Sr2Pd3O8 [C2/m] by r²SCAN → electron effective mass 2.30 m_e
tetragonal Th$_2$CdN$_2$Se$_2$ [P4$_2$/nmc, #137] by r²SCAN → hole mass (in the ab plane) 0.78 m_e, hole mass (along c) 1.4 m_e